DFT results

At the r²SCAN+rVV10 level, SrCu2Sb2 in P4/nmm shows a mass per unit volume of 6.89 g/cm^3, a cohesive energy Ec of 3.67 eV atom⁻¹ and a density of states at the Fermi energy of 0.285 per eV per atom.